crystal & symmetry & case & method & remark & result \\
\hline
Cd1 Mg1 Se2 & P4̄m2, #115 & biaxially strained by -1.5% in the (100) plane & r2SCAN+D4 & - & mean electronic relative permittivity 5.209; long-wavelength refractive index (mean over directions) 2.282 \\
S2 Te1 Zn3 & Imm2, #44 & - & GGA-PBEsol & doubtful & mean electronic relative permittivity 7.210; long-wavelength refractive index (mean over directions) 2.685 \\
Cs₂AgBiCl₆ double perovskite & - & biaxially strained by -0.8% in the (001) plane & r²SCAN & - & mean electronic relative permittivity 3.813; long-wavelength refractive index (mean over directions) 1.953; birefringence (extraordinary less ordinary index) -0.019 \\
Al1 Ga5 In2 P8 & P3m1, #156 & - & GGA-PBEsol & doubtful & mean electronic relative permittivity 10.35; mean lattice thermal conductivity at 300 K 27.67 W/(m K); lattice thermal conductivity across the c axis at 300 K 32.81 W/(m K); lattice thermal conductivity along the c axis at 300 K 17.38 W/(m K); mean lattice thermal conductivity at 300 K with a single isotope of each element 28.53 W/(m K); long-wavelength refractive index (mean over directions) 3.217 \\